Simulation summary

Crystal & Space group & Case & Functional & Remark & Result \\
\hline
orthorhombic NiTeO$_4$ & Imma & neutral Ni vacancy, 24-atom supercell & r2SCAN meta-GGA & not the ground state & average displacement of first-nearest-neighbor atoms away from the defect site 0.186 Å; largest atomic shift in the host crystal 0.315 Å \\
monoclinic Bi$_2$Al$_2$Pt$_4$ZrHf$_3$ & C2 & - & r2SCAN meta-GGA & - & volume per atom 21.1 A^3/atom \\
H6AlO4I & C2/c & Te substituting for I, 1 in 4 & r²SCAN+D3(BJ)-ATM & - & net μ$_{spin}$ per cell 1 μ_B; maximum atom-resolved spin moment 0.449 μ_B \\
Zr4ZnGaC2 & P-6m2 & (11-20) surface, 4.9 Å film & r2SCAN meta-GGA & - & E$_{vac}$ − E$_F$ 3.24 eV \\
orthorhombic AlInS$_2$ & Ima2 & Al-site Sn, site fraction 1/8 & DFT-LDA & doubtful: it includes the strain energy of another functional's geometry & substitution energy 3.01 eV \\
rhombohedral Mo$_7$Nb & R-3m & neutral B at an interstitial site, Nb-rich case, periodic cell with 32 atoms & vdW-DF-C09 & doubtful: it includes the strain energy of another functional's geometry & defect formation energy 1.44 eV \\
orthorhombic SnNb$_2$Ca$_2$Ge & Cmcm & - & PET-MAD-S 1.6 (machine-learned potential) & - & incompressibility 66 GPa \\
(10-10) hexagonal InHf$_5$ surface & P-62m & 4.7 Å thick film & DFT (PBEsol) & - & E$_{vac}$ − E$_F$ 3.54 eV \\
(100) tetragonal Zn$_2$MgS$_3$ surface & I-4m2 & 7.7 Å thick film & DFT (PBEsol) & - & mean distance to the closest neighbouring atom 2.297 Å; film thickness t from the outermost nuclear positions 6.247 Å; smallest interatomic separation 2.260 Å \\
cubic aluminium orthovanadate (AlVO$_4$) & F-43m & vanadium-site Ti, x_Ti = 25% & revTPSS & - & net μ$_{spin}$ per cell 1 μ_B; maximum atom-resolved spin moment 0.154 μ_B \\
tetragonal SnIr$_{12}$Ge$_3$ & P-42m & - & PET-OMat-S (machine-learned potential) & - & G$_{VRH}$ 96.42 GPa; aggregate Young's modulus Y (VRH) 258.1 GPa; maximum phonon frequency at Γ (simulation cell) 276.2 1/cm; formation energy referenced to the I4/mcm phases of Ir$_3$Ge and Ir$_3$Sn 19.19 meV per atom; Voigt-Reuss-Hill Poisson ratio ν$_{VRH}$ 0.338; isotropic aggregate V$_P$ 4.639 km/s \\
orthorhombic AgCaAsO$_4$ & Cmcm & neutral As-on-Ag antisite defect, supercell size: 28 atoms, reference: pure elements & SevenNet-0+D3(BJ) (machine-learned potential) & - & defect formation energy 1.38 eV \\
orthorhombic copper zinc tin sulphide (Cu$_2$ZnSnS$_4$) & Pmn2$_1$ & S-site Br (site 1 of 3), site fraction 1/16 & DFT-LDA & doubtful: it includes the strain energy of another functional's geometry & substitution energy 0.68 eV \\
Sr2Ag2ZrSe5 & C2/m & - & SevenNet-0+D3(BJ) (machine-learned potential) & - & incompressibility 53 GPa \\
Fe6Si & R-3m & Ru substituting for Fe (next to 8 Fe), 1 in 24 & r²SCAN+rVV10 & doubtful: it includes the strain energy of another functional's geometry & substitution energy 0.41 eV \\
Cs3YF6 & P-1 & - & HSE06 hybrid DFT & - & computed widest band gap in the vicinity of the Fermi level 8.049 eV; computed ε(lowest unoccupied) − ε(highest occupied) 8.049 eV \\